Br2Co2O (I-4m2) was studied in r²SCAN, where its calculated band gap equals 1.3 eV.
Within r²SCAN, BeLi2Sb2Zn (I-42d) is found to have a shear modulus of 43.5 GPa and a Young's modulus of 103 GPa.
Within r²SCAN, KFe(CN)2 (Cm) is found to have a volume of 17 Å³ per atom.
O4Te10Th3Y3 (Amm2) (ISPIN = 1) was studied in r²SCAN+rVV10, where its density equals 7.75 g/cm³, its cohesive energy equals 5.54 eV/atom and its states at Fermi level equals 0.347 per eV per atom.
Within GGA-PBE, Ta2Co (I4/mcm) is found to have a net magnetic moment of 0.0 μB per atom.
Li2O6SbTa (R3) was studied in r²SCAN, where its formation energy equals -2.4 eV per atom.
Within GGA-PBE, SSn (Cmmm) is found to have a net magnetic moment of 0.0 μB per atom.
Within GGA-PBE, CaCsSb (P4/nmm) is found to have a formation energy of -0.8 eV per atom.
AgF7HgNa2 (Imma) was studied in HSE06, where its volume equals 15 Å³ per atom.
Ca2Pb (Fm-3m) was studied in HSE06, where its calculated band gap equals 1.0 eV. In experiments on Ca2Pb (PbCl2 type, Pnma), the band gap is 0.46 eV.
scheelite-type MoO4Sr (I41/a) was studied in GGA-PBE, where its net magnetic moment equals 0.0 μB per atom.
Within GGA-PBE, Ag2Cs2HfTe4 (P42/mcm) (ISPIN = 1) is found to have a density of 5.63 g/cm³ and a cohesive energy of 3.29 eV/atom.
Within r²SCAN, Ge2Pt2Y (P4/nmm) is found to have a formation energy of -0.9 eV per atom.
B2Eu (P6/mmm) was studied in r²SCAN, where its formation energy equals -0.2 eV per atom.
Within r²SCAN, In2Li (P63/mmc) is found to have a volume of 24 Å³ per atom.
Cl2Gd3H2O2 (P-3m1) was studied in GGA-PBE, where its density equals 5.57 g/cm³, its energy above competing phases equals 43 meV/atom, its cohesive energy equals 4.97 eV/atom and its states at Fermi level equals 0.46 per eV per atom.
Within r²SCAN, CoFe3P2Zr (R3m) is found to have a largest atomic moment of 2.85 μB, a magnetisation of 0.00 T, a size of the spin polarisation at Fermi level of 0.0 % and a lead of parallel spins over the best other order of -41 meV per magnetic atom.
Mo2NbRbTe3 (P21/m) was studied in r²SCAN, where its calculated band gap equals 0.0 eV.
NaCuZnS2 (P2/m) was studied in r²SCAN, where its density equals 4.04 g/cm³ and its cohesive energy equals 3.33 eV/atom.
Br4V (P-43m) was studied in r²SCAN+U+rVV10, where its density equals 3.67 g/cm³ and its energy above competing phases equals 78 meV/atom.
ilmenite LiNbO3 was studied in HSE06, where its calculated band gap equals 5.6 eV. Measurements on LiNbO3 (phase not stated) find a band gap of 4.19 eV (6 K, indirect, optical absorption).
Lu3YN4 (P4/mmm) was studied in r²SCAN, where its volume equals 14 Å³ per atom.
Within r²SCAN+U, Cr2O11Si4 (P1) is found to have a calculated least direct gap of 3.77 eV.
H7P3Si4 (P31m) was studied in HSE06, where its calculated least direct gap equals 3.94 eV.